DFT results

compound & case & method & remark & cross section at the 1st of 5 maxima in the O K-edge NEXAFS spectrum [Mb] & O K-edge XAS intensity at the top of peak 2 of 5 (as a cross section) [Mb] & O K-edge XANES peak cross-section (peak 3 of 5) [Mb] & cross section at the 4th of 5 maxima in the O K-edge XANES [Mb] & cross section at the 5th of 5 maxima in the O K-edge XANES [Mb] \\
\hline
amorphous InGaZnO4 of low density (5.24 g/cm³) & O atom (neighbours Zn at 1.84 Å (which has 4 O), In at 2.09 Å (5 O), In at 2.14 Å (5 O); 2.79 Å from the defect) at an O vacancy (charge +2; the missing O was bonded to 1 Ga and 3 Zn; nearest metals Zn at 1.8 Å, Ga at 2.0 Å, Zn at 2.8 Å, Zn at 2.8 Å and In at 3.5 Å), 1 eV broadening, energy scale calibrated to ZnO's measured peak & r2SCAN with half a core hole & not checked against measurements; a learned potential made the glass; includes a lasting rearrangement of the glass & 1.00 & 0.97 & 0.80 & 0.67 & 0.52 \\